First-principles data

We ran transition-state theory on r2SCAN+rVV10 on the reaction O-H* + Hf(NO3)4 → O-Hf(NO3)3* + HNO3 at a full inhibitor layer of bis(dimethylamino)dimethylsilane (bound by SiMe2(NMe2)2 + H* → SiC4H12N* + C2H7N; 1.7 per nm²) on non-crystalline HfO2 with 6.7 surface OH groups per square nanometer (1.19 nm² supercell, gas pressure 10 Pa) (remark: not checked against measurements; an unconfirmed saddle; one patch of a glass that a learned potential made; with estimated vibrations) and found that its lg(r_net / s⁻¹) per site, competing pathways excluded, T = 150 °C is 4.1, its lg(r_net / s⁻¹) per site, competing pathways excluded, T = 250 °C is 4.0 and its lg(r_net / s⁻¹) per site, competing pathways excluded, T = 350 °C is 4.0.